transition-state theory on rev-vdW-DF2//r2SCAN+rVV10 run on amorphous SiO₂ surface with an OH density of 4.1 nm⁻², reaction [C5H13O2Si]* + Ru(PhEt)(Et-chd) → [C5H13O2Si]Ru(PhEt)* + Et-chd (Ru(PhEt)(Et-chd) = (1-ethyl-1,4-cyclohexadiene)(ethylbenzene)ruthenium) at a full inhibitor layer of trimethoxy(propyl)silane (bound by Si(nPr)(OMe)3 + H* → SiC5H13O2* + CH4O; 2.8 per nm²), at a gas pressure of 10 Pa, in a 1.45 nm² simulation cell (remark: not checked against measurements; from a constrained structure, not a true saddle; one patch of a glass that a learned potential made; the constraint may raise the top; the slab has a lower form; the true top may be higher; with estimated vibrations) finished: log10 of the rate constant of the reaction from the adsorbed state in s⁻¹ (250 °C) = -17.4